First-principles data

Compound; Case; Theory; Remark; 300 °C reverse rate constant per site at unit coverages, log10(k/s⁻¹)
the reaction HCOOH* + F* → HCOO* + HF* on Ru(0001) precovered with 11.8 F per nm²; 1.02 nm² cell; harmonic transition-state theory on optB88-vdW//rev-vdW-DF2; "the same calculation in rev-vdW-DF2 missed its lab check on clean surfaces' barriers; an adsorbed state may be short-lived; only an estimate, as no saddle converged"; 3.7
bond scission step SiH4* → SiH3* + H* on the Ni/Si-terminated (111) facet of NiSi at an initial coverage of 6.9 Cl* per nm²; 1.16 nm² of surface per periodic cell; harmonic transition-state theory on rev-vdW-DF2; "this method missed its lab check on clean surfaces' barriers; the layer rearranges into a higher form than its reference, and a lower one may exist"; 8.9